{"formula": "bare Ru(0001) vs. methylated a-SiO₂ as a SiOCH model (2.8 nm⁻² Si-CH₃, 1.4 nm⁻² OH)", "case": "initial uptake of tricarbonyl(2,3-dimethylbutadiene)ruthenium after the inhibitor aniline (100 Pa; a full layer wherever it stays), gas-phase precursor at a pressure of 10 Pa", "xc": "transition-state theory on r2SCAN+rVV10 (no better than guessing on published processes)", "remark": "this method missed its lab check on sticking probabilities; first steps on ideal surfaces, not a film's selectivity; one patch of a glass that a learned potential made; the limits are for a further step that takes 1 s or no time; the slab may have a lower form; this approach missed its lab check on selectivity; uptake on Ru(0001) may be too high; uptake on SiOCH is rough", "lower bound on log10(r_uptake on Ru(0001) / r_uptake on SiOCH) at 250 °C": 12.0, "lower bound on log10(r_uptake on Ru(0001) / r_uptake on SiOCH) at 350 °C": 11.1, "upper estimate of log10 of the uptake rate on Ru(0001) relative to SiOCH at 250 °C": 13.6, "upper estimate of log10 of the uptake rate on Ru(0001) relative to SiOCH at 350 °C": 13.7}